Simulation summary

[optB88-vdW on rev-vdW-DF2 geometries] TiO2 (anatase, (101) surface, no adsorbates), ordered monolayer of the carboxylic acid C7H5F9O2 (R-COOH → RCOO* + H*, R = 1H,1H,2H,2H-perfluorohexyl, H* on a surface anion), Γ = 3.45 molecules nm⁻², 2/cell (remark: this kind of calculation missed its lab check; such changes were mostly too negative): Φ_coated − Φ_uncoated (step in E_vac at zero band bending) = 0.62 eV
[rev-vdW-DF2] bare Rh(111) substrate, ordered monolayer of the carboxylic acid C9H18O2 (R-COOH → RCOO* + ½ H2, R = octyl), Γ = 5.36 molecules nm⁻², 1/cell (remark: this kind of calculation missed its lab check; such changes were mostly too negative): work-function modification Δϕ due to the coating = -1.78 eV
[BEEF-vdW on rev-vdW-DF2 geometries] bare Ni(111), ordered monolayer of the sulfonic acid C6H6O3S (R-SO3H → RSO3* + ½ H2, R = phenyl), 4.81 molecules per nm², 2 per cell (remark: this kind of calculation missed its lab check; such changes were mostly too negative): work-function modification Δϕ due to the coating = -2.57 eV
[BEEF-vdW on rev-vdW-DF2 geometries] bare β-Ga2O3(010), ordered monolayer of the thiol C6H6S (R-SH → RS* + H*, R = phenyl, H* on a surface anion), 2.91 molecules per nm², 2 per cell (remark: this kind of calculation missed its lab check; such changes were mostly too negative): Φ_coated − Φ_uncoated (step in E_vac at zero band bending) = -1.03 eV